## BaLa₂ZnS₅ in #140
PBEsol results
calculated least direct gap: 1.30 eV